First-principles data

Calculations on TaW2MoSe8 (P3m1) with PBE+D3(BJ) yield a lattice constant a of 3.317 Å and a lattice constant c of 25.42 Å.